Calculations on iron orthotantalate (FeTaO4) [Cmmm] (temperature: 300) with Boltzmann equation in PET-OMat, on a structure that the potential relaxed and DFT didn't yield a mean lattice thermal conductivity at 300 K by the Boltzmann equation in a learned potential of 12.91 W/(m K), a lattice thermal conductivity in its best direction at 300 K by the Boltzmann equation in a learned potential of 20.46 W/(m K), a lattice thermal conductivity in its worst direction at 300 K by the Boltzmann equation in a learned potential of 6.17 W/(m K), a ratio of the best direction's lattice thermal conductivity to the worst's at 300 K by the Boltzmann equation in a learned potential of 3.32, a mean lattice thermal conductivity with one isotope of each element at 300 K by the Boltzmann equation in a learned potential of 12.93 W/(m K) and a mean width of the phonons, as a share of their frequency, at 300 K by the Boltzmann equation in a learned potential of 2.79 %.
With r2SCAN meta-GGA, we obtain for Cs2Rb6AuIn11 [R-3c] a volume of 41.4 Å³ per atom.